First-principles data

## Ag₃Sc₂Ca [No. 123]
r2SCAN results
unscreened plasma energy of free electrons: 4.65 eV
least unscreened plasma energy over polarisations: 3.62 eV
lowest plasmon: 10.89 eV
plasmonic quality −ε1/ε2 at 633 nm: 0.47
sunlight absorbed by an opaque piece: 38 %
daylight through a 10 nm film: 48 %

## Ba2InBi4 [I4/mmm]
r2SCAN+rVV10 results
unscreened plasma energy of free electrons: 5.45 eV
least unscreened plasma energy over polarisations: 1.93 eV
lowest plasmon: 10.32 eV
plasmonic quality −ε1/ε2 at 633 nm: 0.83
sunlight absorbed by an opaque piece: 30 %
daylight through a 10 nm film: 39 %